First-principles data

Crystal; Symmetry; System; Functional; Remark; Result
ferroelectric Pca2_1 Hf0.5Zr0.5O2(111) film sandwiched between Ru(0001) electrodes under short-circuit conditions; -; 6 cation planes thick, ordered alloy, hcp Ru strained to fit the film, abrupt single-domain model, polarization counted from cubic fluorite, with Y in place of all the outermost cations and 1/2 O removed for each outermost cation at its top interface; r2SCAN+rVV10; not checked against measurements; "difference in average electron barrier height of the two interfaces (polarization up minus down) -0.35 eV; excess energy of the P↑ state over the P↓ state -0.18 J/m^2; VTE at which both polarities are equally favorable in energy (first-order estimate) 0.29 V"
adsorbed Si monomer on TiN(111) precovered with one monolayer of O in the positions of the next N atoms; -; -; transition-state theory on RPBE with r2SCAN+rVV10's prefactor; "the same calculation in r2SCAN+rVV10 missed its lab check on barriers; an idealized termination"; "adatom hop rate per path along the easy diffusion direction at 25 °C 8.8e+08 s⁻¹; adatom hop rate per path along the easy diffusion direction at 100 °C 5.2e+09 s⁻¹; adatom hop rate per path along the easy diffusion direction at 250 °C 3.9e+10 s⁻¹; adatom hop rate per path along the easy diffusion direction at 400 °C 1.2e+11 s⁻¹"
the reaction SiF4* → SiF3* + F* on Ru/Si-terminated CsCl-type RuSi(110); -; -; r2SCAN+rVV10//rev-vdW-DF2; not checked against measurements; ΔrE for separately adsorbed species -0.22 eV
amorphous In-Ga-Zn oxide (In:Ga:Zn = 4:2:3); -; "O atom (bonded to 3 In and 1 Zn; 2.51 Å from the defect) at interstitial H (charge -1; as H on metal; nearest metals Zn at 1.6 Å, In at 2.1 Å, In at 2.9 Å, In at 3.0 Å and In at 3.1 Å)"; HSE06 on r2SCAN geometries; "such values missed their lab check; a learned potential made the glass; usually not the lowest form at this charge"; ¹⁷O NMR quadrupolar coupling parameter C_Q -3.82 MHz
GaN (wurtzite), Mg content 33.3% and Nb content 16.7% of cation sites; -; cell and ions relaxed to zero stress, single Ga24Mg16Nb8N48 SQS cell; DFT (PBEsol); not checked against measurements; "a lattice parameter 3.305 angstrom; unit-cell dimension along the c axis 5.197 angstrom"
the gas-phase dissociative electron attachment e⁻ + GeMe(NH2) → Ge(NH2)⁻ + CH3; -; -; B2GP-PLYP-D3(BJ)//ωB97X-D3(BJ); not checked against measurements; Eth (thermochemical, 0 K) 2.54 eV
wurtzite AlN; -; germanium-on-nitrogen substitution, charge 0, spin 1/2, about C1 symmetry, nucleus: Al with 3 N at 1.87 to 1.89 Å and 1 Ge at 2.24 Å, 2.24 Å from the atom with the most spin; r2SCAN on HSE06 geometries; the isotropic part lacks core polarization; "²⁷Al isotropic hyperfine coupling constant -10.2 MHz; axial hyperfine coupling constant b of ²⁷Al with A∥ = a + 2b 1.96 MHz"
interstitial hydrogen in amorphous InGaZnO4 quenched at 270 K/ps; -; 168-atom cell, configuration 2; DD-PBE0 + transition-state theory with r2SCAN prefactors; "a learned potential made the glass; the activation energy is too high, to judge by measurements"; "log D (base 10, D in cm²/s) at 200 °C with EF pinned at the CBM and trapping in the -1 charge state -17.3; log D (base 10, D in cm²/s) at 400 °C with EF pinned at the CBM and trapping in the -1 charge state -12.5"
gas-phase dissociative ionization e⁻ + Ir(C5Me5)(CO)2 → Ir(CO)2⁺ + C5Me5 + 2 e⁻; -; -; PBE0-D3(BJ)//ωB97X-D3(BJ); "not checked against measurements; a ground state's spin is unsure"; Eth (thermochemical, 0 K) 12.60 eV
Mo(110), with half a layer of O in threefold hollows (2×1); -; Si atom (bonded to 4 H) of intact adsorbed SiH4, coverage 0.89 per nm²; RPBE ΔSCF on r2SCAN+rVV10 geometries; "not checked against measurements; at best metastable, as a reacted form is lower"; silicon 2p3/2 core-electron binding energy shift (ΔCEBE) from Si bonded to 4 H in gaseous SiH4, after addition of the work function of the surface without adsorbate -1.75 eV
hydroxylated α-Al2O3(0001), with 15.3 bridging OH per nm²; -; Ta atom (bonded to 5 Cl, and to O of the surface) of intact adsorbed TaCl5, coverage 0.73 per nm²; r2SCAN on r2SCAN+rVV10 geometries; a bond of the surface opens; ground-state QTAIM charge of Ta 2.63 e
Si(110), with one H on each top Si atom; -; etch step (*Si)(*SiH)2SiH + CF2(g) → (*SiH)2SiH-CF2-*Si (CF2 inserting into the Si-Si back bond), 1.25 nm² cell; HSE06-D3(BJ)//r2SCAN+rVV10 with a ωB97M-V cluster correction; r2SCAN+rVV10 missed its lab check on barriers; "activation energy Ea with respect to the adsorbed reactant state 1.76 eV; TS energy relative to isolated reactants 1.64 eV; Ea (reverse) 2.77 eV; largest energy rise from any state to a later one on the reaction profile (overall barrier) 1.76 eV"
zinc-blende InSb; -; chlorine-on-antimony substitution, optimal growth conditions for doping, Cl at -2.02 eV and Sb at -0.41 eV on a chemical-potential scale where the pure elements are 0; r2SCAN+rVV10 with HSE06 band edges; "an unsure finite-size correction; not checked against measurements"; "E_f(q = +2, EF = E_VBM) 0.71 eV; energy of defect formation with the Fermi level at the gap centre 1.07 eV"
surface reaction CC(CF3)O_ads → CF3CO_ads + C_ads over Ir(211); -; -; harmonic transition-state theory on r2SCAN+rVV10//rev-vdW-DF2; the same calculation in rev-vdW-DF2 missed its lab check on barriers; "log₁₀ of the forward rate constant kf (s⁻¹) at 200 °C 2.8; log₁₀ of the forward rate constant kf (s⁻¹) at 300 °C 4.6; log₁₀ of the forward rate constant kf (s⁻¹) at 400 °C 5.9; log10(k_rev/s⁻¹) at 300 °C, per site at unit coverages 1.6"
gas-phase reaction CH3CH(CH3)NC(CH3)NC(CH3)CH3 → CH3CHNC(CH3)NC(CH3)CH3 + CH3; -; -; CCSD(T)//PBE0-D3(BJ); not checked against measurements; reaction enthalpy at 298 K 317.7 kJ/mol
methylated amorphous SiO2 with 2.8 Si-CH3/nm² and 1.4 OH/nm² (model of SiOCH); -; "H2 adsorbed on a full inhibitor layer of acetic acid (bound by AcOH + OH* → C2H3O2* + H2O; 0.7 per nm²), lateral cell area 1.45 nm², under 10 Pa of gas"; transition-state theory on rev-vdW-DF2//r2SCAN+rVV10; "r2SCAN+rVV10 missed its lab check on layers' densities and losses; one patch of a glass that a learned potential made; the slab may have a lower form"; base-10 logarithm of the equilibrium fractional coverage of the intact adsorbate at 250 °C, without reactions -7.3
OsO → Os + O (gas phase); -; -; r2SCAN-D4//ωB97X-D3(BJ); "not checked against measurements; a ground state's spin is unsure; lacks the spin-orbit correction"; bond dissociation energy D_0 5.59 eV
process HF + Ge(OH)2(GeH3)2 → GeH4 + GeF(OH)2(GeH3) in the aqueous phase; -; 1 mol dm⁻³ in pure water, undissociated forms, no explicit solvent; ωB97M-V/SMD//B3LYP-D4; "checked against only a few measurements; the continuum hydrates HF too weakly"; "G(products) − G(reactants) at 25 °C -57.6 kJ/mol; electronic reaction energy ΔE -48.8 kJ/mol"
the aqueous cleavage of the Si-C bond of SiF3-CH3 (a cluster model of a low-k organosilicate) by F⁻ with NH4⁺; -; 3 further explicit waters, etchant at 1 mol/L, its parts already together, associative path; DLPNO-CCSD(T)/CBS//B3LYP-D4 plus ωB97M-V/SMD solvation; this method missed its lab check; Gibbs energy ΔG of the post-reactive complex relative to the reactants at infinite separation (25 °C) -104.9 kJ/mol
β-Ga2O3; C2/m; niobium-on-gallium substitution, lowest-energy configuration for each charge state; DD-r2SCAN; not checked against measurements; "(2+/+) CTL above the VBM 3.63 eV; pressure dependence of the (+2/+1) level above EV, d(ET − EV)/dP 3 meV/GPa; pressure coefficient of EC − ε(+2/+1) 42 meV/GPa"
clean Mo(110) vs. a-Si3N4, σ(NH2) = 4.3 nm⁻², σ(NH) = 4.3 nm⁻²; -; "initial uptake of bis(cyclopentadienyl)dihydridomolybdenum after the inhibitor bis(dimethylamino)dimethylsilane (100 Pa; a full layer wherever it stays), partial pressure of the precursor: 10 Pa"; transition-state theory on rev-vdW-DF2//r2SCAN+rVV10 (no better than guessing on published processes); "this method missed its lab check on sticking probabilities; first steps on ideal surfaces, not a film's selectivity; one patch of a glass that a learned potential made; the slab has a lower form; this approach missed its lab check on selectivity; uptake on Mo(110) is rough"; "lg of the substrate-to-substrate uptake rate ratio, Mo(110) divided by Si3N4, T = 150 °C 5.2; lg of the substrate-to-substrate uptake rate ratio, Mo(110) divided by Si3N4, T = 250 °C 4.3; lg of the substrate-to-substrate uptake rate ratio, Mo(110) divided by Si3N4, T = 350 °C 3.7"
the reactant complex of the gas-phase addition MoOCl3 + NH3 → Mo(NH2)(OH)Cl3; -; doublet; r2SCAN-D4//ωB97X-D3(BJ); not checked against measurements; H_rel (298 K, separated reactants as zero) -122.8 kJ/mol
hexagonal Ti; P6_3/mmc; N atoms dispersed at random in the lattice interstices, concentration of 3.1 per 100 host sites; DFT (PBEsol); -; "theoretical density 4.76 g/cm³; volume change relative to the perfect crystal with the same number of lattice sites (uncertainty at least 0.5 percentage points) 0.8 %"
hexagonal Si3N4; P6_3/m; β-Si3N4 type, under purely uniaxial compressive stress along [0001]; r2SCAN meta-GGA; -; "interatomic distance of the most elongated Si-N neighbor pair at 0% strain in compression 1.729 angstrom; interatomic distance of the most elongated Si-N neighbor pair at 0.8% strain in compression 1.729 angstrom; interatomic distance of the most elongated Si-N neighbor pair at 2% strain in compression 1.729 angstrom; interatomic distance of the most elongated Si-N neighbor pair at 4% strain in compression 1.729 angstrom; interatomic distance of the most elongated Si-N neighbor pair at 6% strain in compression 1.729 angstrom; interatomic distance of the most elongated Si-N neighbor pair at 8% strain in compression 1.728 angstrom"